Within HSE06 hybrid DFT, Rh3Ru (space group Cmmm) is found to have a density of electronic states g(E) within roughly 0.2 eV on either side of the Fermi level of 0.837 states/eV per atom, an average electron speed at the Fermi level of 6.617 10⁵ m/s, a VRH shear modulus G of 198.0 GPa, an E_VRH of 490.2 GPa, a Poisson's ratio (Hill) of 0.238 and a longitudinal wave velocity of the polycrystalline aggregate of 6.736 km/s.
Within r2SCAN meta-GGA, GaAlNP (space group Pmc21) is found to have a formation energy of -0.72 eV/atom.